Ga$_2$ScAlO$_6$ (gallium scandium aluminum oxide) (space group R3) / DFT (PBEsol) / longitudinal acoustic velocity (polycrystalline average): 8.096 km/s / polycrystalline shear wave velocity: 4.299 km/s / elastic Debye temperature θ$_D$: 665.8 K